DFT results

Hf2VTe6 (space group P-1), Cr substituting for V, 1 in 4 by rVV10 -> DOS within ~0.4 eV of EF 0.455 states/eV per atom, spin polarisation near the Fermi level 45.20 %, M_tot per cell 7.445 Bohr magnetons, largest local magnetic moment (spin contribution) 2.922 Bohr magnetons
CoPdNi (space group C2/m), (001) surface, 10.1 Å film by hybrid DFT (HSE06) (remark: doubtful: it includes the strain energy of another functional's geometry) -> surface energy 1.5 J m-2
Cd3S2Se (space group Immm), neutral Cd vacancy (site 1 of 2), 30-atom cell by DFT-PBEsol -> calculated energy of the lowest unoccupied state relative to the highest occupied state 0.000 eV
CaLa4Se5 (space group I4/m), neutral Ca-on-La antisite, 30-atom cell by DFT (r2SCAN) -> average outward displacement of the defect's nearest neighbors -0.069 Å, displacement d_max of the most displaced host atom 0.090 Å